Computed values

Task: estimate the DFT (PBEsol) result for Al2PSb (R3m) (ε_biax = -0.8% in the (11-20) plane) (remark: without LO-TO splitting).
Answer: highest zone-center phonon 421 cm⁻¹

Task: estimate the DFT (PBEsol) result for Al2PAs (F-43m).
Answer: volume 21.7 Å³ per atom